DFT results

SrWO4 (Cmc21), (110) surface, 7.5 Å film
functional: PBEsol
mean distance to the nearest neighbour: 1.913 Å
distance between the film's outermost nuclei: 7.135 Å
shortest distance between two atoms: 1.758 Å

Ca4SnP (#123), (101) surface plane, 12.3 Å thick film
functional: r2SCAN
mean distance to the nearest neighbour: 3.042 Å
distance between the film's outermost nuclei: 10.55 Å
shortest distance between two atoms: 2.971 Å

Nb5Pd4As4, (110) film, ~7 Å thick, outermost Pd replaced by Pt
functional: PBEsol
mean distance to the nearest neighbour: 2.466 Å
height between the outermost atoms: 6.392 Å
distance from a replaced site to the nearest atom of the rest of the film: 2.344 Å

VMo4Si3 (#140), (101) surface plane, 4.3 Å thick film
functional: r2SCAN
mean distance to the nearest neighbour: 2.460 Å
distance between the film's outermost nuclei: 2.789 Å
shortest distance between two atoms: 2.355 Å

SrAu2P (#119), (100) surface plane, 6.5 Å thick film
functional: PBEsol
mean distance to the nearest neighbour: 2.550 Å
distance between the film's outermost nuclei: 4.629 Å
shortest distance between two atoms: 2.353 Å

Ag3Zn3In (#176), (0001) surface plane, 11.6 Å thick film
functional: r2SCAN
mean distance to the nearest neighbour: 2.729 Å
distance between the film's outermost nuclei: 9.850 Å
shortest distance between two atoms: 2.700 Å

RuCuZn2 (R-3m), (11-20) surface, 13.4 Å film
functional: r2SCAN
mean distance to the nearest neighbour: 2.531 Å
distance between the film's outermost nuclei: 12.11 Å
shortest distance between two atoms: 2.391 Å

Tb2Mo3Si4 (#14), (010) surface plane, 6.8 Å thick film
functional: PBEsol
mean distance to the nearest neighbour: 2.545 Å
distance between the film's outermost nuclei: 5.920 Å
shortest distance between two atoms: 2.392 Å

Ag4Cu3 (#12), (001) surface plane, 15.1 Å thick film
functional: r2SCAN
mean distance to the nearest neighbour: 2.584 Å
distance between the film's outermost nuclei: 13.46 Å
shortest distance between two atoms: 2.477 Å

TaNb4Mn5 (#123), (101) surface plane, 8.9 Å thick film
functional: r2SCAN
mean distance to the nearest neighbour: 2.494 Å
distance between the film's outermost nuclei: 8.069 Å
shortest distance between two atoms: 2.350 Å

WMo4Si3 (#140), (101) surface plane, 10.9 Å thick film
functional: r2SCAN
mean distance to the nearest neighbour: 2.521 Å
distance between the film's outermost nuclei: 9.616 Å
shortest distance between two atoms: 2.463 Å

GaAsO4 (C2221), (110) surface, 15.0 Å film
functional: r2SCAN
mean distance to the nearest neighbour: 1.713 Å
distance between the film's outermost nuclei: 12.85 Å
shortest distance between two atoms: 1.660 Å

CuZn2Al (#139), (100) surface plane, 7.5 Å thick film
functional: r2SCAN
mean distance to the nearest neighbour: 2.593 Å
distance between the film's outermost nuclei: 5.841 Å
shortest distance between two atoms: 2.486 Å

Ta5Mo4Co (#123), (110) surface plane, 4.5 Å thick film
functional: r2SCAN
mean distance to the nearest neighbour: 2.558 Å
distance between the film's outermost nuclei: 2.126 Å
shortest distance between two atoms: 2.409 Å

TiTaCo2 (#123), (110) surface plane, 6.0 Å thick film
functional: r2SCAN
mean distance to the nearest neighbour: 2.495 Å
distance between the film's outermost nuclei: 4.317 Å
shortest distance between two atoms: 2.414 Å

Ag8Ge, (100) film, ~9 Å thick, outermost Ag replaced by Zn
functional: PBEsol
mean distance to the nearest neighbour: 2.634 Å
height between the outermost atoms: 6.625 Å
distance from a replaced site to the nearest atom of the rest of the film: 2.614 Å